Calculated properties

In the lab, K (Im-3m) shows a plasma energy of 3.72 eV (bcc, optical). According to AM05, potassium (Im-3m) has an average DOS within approximately ±0.2 eV of the Fermi level of 0.650 states/eV per atom, a Fermi-surface average of vF of 9.084 10⁵ m/s, a directionally averaged bare plasma frequency of 4.635 eV and a direction-averaged ρλ of 20.42 10⁻¹⁶ Ω m².
According to EAM (force field), FeCuPdNi (Pmm2) has a frequency of the lowest Γ-point optical mode (negative values denote imaginary frequencies) of 82.63 cm^-1.